First-principles data

Pd6AuAg (space group P4/mmm), neutral Pd-on-Ag antisite, 32-atom cell, from the pure elements
functional: PET-MAD-S 1.6 (machine-learned potential)
energy of formation: 0.07 eV

Al$_3$AgZr$_{12}$ (space group P4/mmm, tetragonal), neutral Al-on-Zr antisite (Al$_{\mathrm{Zr}}$) (site 5 of 5), 32-atom cell, from the pure elements
functional: r²SCAN
energy of formation: -0.06 eV

GaAgMg$_2$Ba (space group I4mm, tetragonal), neutral Ga-on-Ag antisite (Ga$_{\mathrm{Ag}}$), 25-atom cell, from the pure elements
functional: GGA-PBEsol
energy of formation: -0.49 eV

Ag8Ga (space group I4/mmm), neutral H interstitial, 27-atom cell, Ga-rich
functional: DFT-LDA
remark: doubtful: it includes the strain energy of another functional's geometry
energy of formation: 0.21 eV

Ge5Si (space group P21), neutral Ge vacancy (site 2 of 5), 24-atom cell, Si-rich
functional: LAK
remark: doubtful: it includes the strain energy of another functional's geometry
energy of formation: 3.11 eV

RhLaSb$_2$ (space group C2/m, monoclinic), neutral native Sb interstitial (Sb$_{\mathrm{i}}$), 32-atom cell, from the pure elements
functional: TM
remark: doubtful: it includes the strain energy of another functional's geometry
energy of formation: 1.22 eV

LiNa$_3$I$_4$ (space group Cmmm, orthorhombic), neutral vacancy on the Li sublattice (V$_{\mathrm{Li}}$), 32-atom cell, from the pure elements
functional: DFT-LDA
remark: doubtful: it includes the strain energy of another functional's geometry
energy of formation: 3.50 eV

OsCoSr$_2$O$_6$ (space group I4/m, tetragonal), neutral Co-on-Os antisite (Co$_{\mathrm{Os}}$), 40-atom cell, from the pure elements
functional: r²SCAN
remark: doubtful
energy of formation: 0.79 eV